## amorphous Ta$_2$O$_5$ surface at a coverage of 4.7 OH per nm², Cl atom (in AlCl2; bonded to Al; accepting an H bond from O) of the adsorbed product of the step O-H* + AlCl3 → O-AlCl2* + HCl, coverage 0.79 per nm²
r2SCAN ΔSCF on r2SCAN+rVV10 geometries results
remark: not checked against measurements; one small patch, and a learned potential made the glass; the surface is metastable, as it has a lower form; the product may have lower forms
ΔBE(Cl 2p3/2) vs. Cl bonded to Al in AlCl$_3$(g): -3.29 eV
initial-state contribution to the Cl 2p3/2 core-level shift relative to Cl bonded to Al in gas-phase AlCl$_3$: -2.06 eV
final-state relaxation contribution to the Cl 2p3/2 chemical shift from chlorine bonded to aluminum in the free AlCl$_3$ molecule: -1.23 eV

## bare wurtzite ZnO(10-10), surface Zn atom (bonded to 2 O, and to 2 Cl of the adsorbate; 1.3 Å above the adsorbate-free surface's top heavy atom) beside the adsorbed product of the step TiCl3* → TiCl2* + Cl* (earlier: TiCl4 dissociates at its bond to Cl), coverage 0.75 per nm²
HSE06 ΔSCF on r2SCAN+rVV10 geometries results
remark: its lab check passed, but had no case like this; its calibration, in a metal, may not carry over; the product may have lower forms
Zn 2p3/2 core-level binding energy (CLBE, from the surface's pre-adsorption vacuum level, aligned to one measured peak): 1027.94 eV

## amorphous Ga-Zn-O with Ga:Zn = 1:2, O atom (of a hydroxyl; neighbours Ga at 1.92 Å (which has 4 O), Zn at 2.12 Å (4 O), Zn at 2.34 Å (5 O); H at 0.974 Å; 0.97 Å from the defect) at interstitial H (charge -1; as a hydroxyl; nearest metals Zn at 2.5 Å, Ga at 2.5 Å, Zn at 2.6 Å, Zn at 2.7 Å and Zn at 3.0 Å)
LAK on r2SCAN geometries results
remark: such values missed their lab check; a learned potential made the glass; metals trap two of the electrons, and in HSE06 such forms are almost never as stable as charge +1; includes a lasting rearrangement of the glass
¹⁷O quadrupolar coupling constant C_Q: -6.42 MHz
quadrupolar asymmetry parameter η$_Q$: 0.47

## magnesium oxide, complex formed by Na on the Mg site and Ga on the Mg site, charge -1, spin 1/2, about C2v symmetry, nucleus: Ga with 6 O at 2.08 to 2.29 Å, part of the defect and with the most spin
PBEsol on HSE06 geometries results
remark: this charge is never the stable one; the sign means little, as η is near 1
nuclear quadrupole coupling constant (NQCC) of gallium-69: 3.94 MHz

## reaction Ir(CH2CHCHCH2)(Cp)* → Ir(Cp)* + CH2CHCHCH2* on Ir(100)
harmonic transition-state theory on rev-vdW-DF2 results
remark: this method missed its lab check on barriers; the path may rise further; only an estimate, as no saddle converged
decadic logarithm of the forward rate coefficient in s⁻¹ at 200 °C: -3.4
decadic logarithm of the forward rate coefficient in s⁻¹ at 300 °C: -0.5
decadic logarithm of the forward rate coefficient in s⁻¹ at 400 °C: 1.6
log10 k$_b$ (s⁻¹ per site, unit coverages) at 300 °C: -37.5
log10 of the reaction probability per incident gas molecule at 300 °C: -4.6

## Ga7AlAs8 [F-43m], interstitial F, an ordered alloy
DD-RSH-CAM results
closest fluorine–aluminum distance, charge state +1: 1.74 Å
closest fluorine–aluminum distance, charge state -1: 1.81 Å

## CH$_4$ on unpassivated GaP(110), coverage 0.80 per nm², intact
RPBE-D3//r2SCAN+rVV10 results
remark: the same calculation in r2SCAN+rVV10 missed its lab check
E$_{ads}$ (negative for stable adsorption): -0.15 eV

## a regular Si atom (as a self-trapping site) near the interface of HfO2/nitrided SiO2 on Si(001), 2.3 Å into the amorphous SiO2 from interface 1, the upper (001) face of Si against SiO2, at a site bonded to 4 O, Fermi level at the VBM of Si
HISS results
remark: one site in one model; not checked against measurements
energy to form charge state 0 from the neutral as-built site: 0.00 eV

## Nb$_4$N$_3$ [I4/mmm], Sn diffusion by exchange with a vacancy, on Nb's site, paired with a vacancy of Nb
RPBE on r2SCAN geometries results
remark: the same calculation in r2SCAN missed its lab check
E$_a$ for diffusion at constant c$_v$: 2.83 eV

## 4H-silicon carbide [P6$_3$mc], Au on the Si site, 4H polytype, charge -1, spin 1, on the hexagonal site of Si, about Cs symmetry, nucleus: Au with 4 C at 2.13 to 2.14 Å, part of the defect and with the most spin
PBEsol on HSE06 geometries results
remark: the ground state is unsure
Voronoi spin population of the atom: 0.423 electrons

## the second transition state in the aqueous cleavage of the Si-O bond of SiF3-OSiH3 (a cluster model of SiO2) by F⁻, 1 further explicit water, etchant at 1 mol/L, associative path; at this point: Si-F forms and H transfer
ωB97M-V/SMD//B3LYP-D4 results
Si–O(leaving group) Wiberg bond index: 0.66
charge of the central Si in Knizia's intrinsic atomic orbital scheme: 2.00 e
leaving O atom charge (IAO): -1.04 e
Wiberg index of the developing Si···F bond: 0.17

## the reaction CCC* → C2* + C* on Al/Cu-terminated θ-CuAl2(101)
RPBE//rev-vdW-DF2 results
remark: the surface itself rearranges
activation energy from the adsorbed reactant: 1.55 eV

## cobalt [Fm$\bar{3}$m], interstitial C paired with Ti substituting for Co, 108-site supercell
r2SCAN results
remark: not checked against measurements; r2SCAN overstates cobalt's moment
binding energy (most stable structure identified, positive for attraction and negative for repulsion): 0.304 eV

## antiparallel GaSe-type AlSe/PtSe$_2$ heterobilayer (AlSe on top) in AbC/AccA stacking, sites lettered from the bottom, anions in capitals, strained to a common lattice
HSE06 on r2SCAN+rVV10 geometries results
remark: not checked against measurements
VBM relative to the vacuum level above (at 0.24 of the way from Γ to K): -5.835 eV
proportion of the valence-band-edge state localised in layer 1 from the bottom: 67 %
proportion of the valence-band-edge state localised in layer 2 from the bottom: 33 %
CBM energy vs. the upper vacuum level (at 0.44 of Γ→M): -3.992 eV
fraction of the CBM state localized on layer 1 from the bottom: 97 %
fraction of the CBM state localized on layer 2 from the bottom: 3 %

## monoclinic zirconia [P2$_1$/c], complex formed by Sc on the Zr site and Cl on the O site, charge +1, spin 1/2, on the O site with 3 Zr at a mean 2.09 Å, about C1 symmetry, nucleus: O with 2 Zr at 2.18 to 2.26 Å, 1 Sc at 2.30 Å and 1 Cl at 2.40 Å, with the most spin
HSE06 results
remark: this charge is never the stable one
Fermi contact hyperfine coupling a$_{iso}$ of ¹⁷O: -49.1 MHz
¹⁷O anisotropic HFCC A$_{aniso}$ (A∥ = A$_{iso}$ + 2A_aniso): -121 MHz
¹⁷O quadrupolar coupling constant C$_Q$: -13.5 MHz
electric field gradient asymmetry parameter: 0.11
Voronoi spin population of the atom: 0.793 electrons
PAW-sphere s spin population of the atom: 0.012 electrons

## gas-phase dissociation Mo(vtms)(CO)5⁻ (in loosely held pieces) → Mo(CO)5⁻ + SiMe3(vinyl), vtms: vinyltrimethylsilane
ωB97M-V//ωB97X-D3(BJ) results
remark: not checked against measurements
dissociation energy at 0 K: 0.21 eV

## amorphous oxide with a metal composition of In:Ga:Zn = 1:1:4, O atom (bonded to 4 Zn; 2.86 Å from the defect) at an O vacancy with one H 3.8 Å away (charge -1; as H on metal; the missing O was bonded to 1 In, 1 Ga and 2 Zn; the metals nearest to the vacant site are Zn at 1.6 Å, In at 1.6 Å, Zn at 2.1 Å, Zn at 2.4 Å and Ga at 2.9 Å)
r2SCAN results
remark: not checked against measurements; a learned potential made the glass; it may ionize in a larger cell; metals trap two of the electrons, and in HSE06 such forms are almost never as stable as charge +1; without the cell's charged background, about 0.2 eV higher per unit of positive charge; with the core hole its sign may differ
initial-state oxygen 1s core-electron binding energy minus its mean value in the film without defects: 0.21 eV
O 1s binding energy shift in the initial-state approximation, relative to the same atom without the defect: 0.19 eV

## thermal ALD of HfSi on Si-terminated HfSi(210) (axes b < c < a) from HfCp2Cl2, then Si3H8, doses: 10 Pa for 2 s then 100 Pa for 10 s, with 5 s purges
a mean-field microkinetic model on RPBE//rev-vdW-DF2 (worse than guessing on published processes) results
remark: this model missed its lab check; the model has no sink for the precursor's carbon, so any that stays limits growth; no growth of HfSi, with solid C favoured; that may be false, as this functional puts deposition too far uphill
net Hf atom uptake per ALD cycle at 300 °C: 0.00 atoms/nm²
net Si atom uptake per ALD cycle at 300 °C: 0.00 atoms/nm²
net Hf atom uptake per ALD cycle at 400 °C: 0.00 atoms/nm²
net Si atom uptake per ALD cycle at 400 °C: 0.0096 atoms/nm²

## regular Si-Si bond near the Si$_4$O$_5$N$_2$/Si(001) interface with an S atom added, 0.1 Å into the amorphous Si4O5N2 from interface 2
HISS results
remark: one site in one model; a metastable level in HSE06; the passivant doesn't stay bonded at the defect; includes a wider rearrangement of the stack; the same calculation in HSE06 missed its lab check
E$_t$ − E$_v$ (-1/-2), Si: 1.36 eV

## polar orthorhombic (Pca21) HfO2 with Ba on 6.25% of the cation sites and W on 6.25% of the cation sites, stress-free, one quasi-random Hf28Ba2W2O64 cell
HSE06 on r2SCAN+rVV10 geometries results
remark: not checked against measurements
calculated band-gap energy (counting any defect levels): 3.72 eV

## CoSi$_2$ deposition on CoSi$_2$(110) (Co/Si termination) by thermal ALD cycles of CoCl$_2$(tmeda)–SiCl$_4$–H$_2$, doses: 10 Pa for 2 s then 100 Pa for 10 s then 100 Pa for 10 s, with 5 s purges, tmeda: tetramethylethylenediamine
a mean-field microkinetic model on rev-vdW-DF2 (worse than guessing on published processes) results
remark: this model missed its lab check; growth from the precursor alone may be false; the model has no sink for the precursor's carbon, so any that stays limits growth; self-limited growth, off the film's composition; the precursor alone deposits more if its residues can form a compound
net Co atom uptake per ALD cycle at 400 °C: 0.39 atoms/nm²
net Si atom uptake per ALD cycle at 400 °C: 0.00 atoms/nm²

## tetragonal (P42/nmc) Hf$_{0.5}$Zr$_{0.5}$O$_2$:K with K at a cation-site fraction of 6.25% and compensating V_O at an O-site fraction of 4.69%, stress-free, one quasi-random Hf15Zr15K2O61 cell
r2SCAN+rVV10 results
remark: not checked against measurements; the tetragonal cell is distorted, and is tetragonal only on average
shortest axis of the pseudocubic unit cell: 5.112 Å
second-longest pseudocubic lattice parameter: 5.117 Å
largest pseudocubic lattice parameter: 5.157 Å

## clean Ag(111), ordered monolayer of the carboxylic acid C12H24O3 (R-COOH → RCOO* + ½ H2, R = 11-hydroxyundecyl), 4.63 molecules per nm², 1 per cell
optB88-vdW on rev-vdW-DF2 geometries results
remark: this kind of calculation missed its lab check; such changes were mostly too negative; noisy by about 0.05 eV
work function difference (coated minus uncoated): 0.06 eV

## the (10-13)[1-210] symmetric tilt grain boundary in hcp Ru, pulled along its normal at 0 K with the lateral lattice held, 44-site bicrystal 2.7 Å across at its narrowest with boundaries 13 Å apart
PBEsol results
remark: not checked against measurements; too small to tell from the scatter between runs
Δσ$_{ideal}$/σ$_{ideal}$,bulk with the bulk reference loaded the same way in its primitive cell: -6.1 %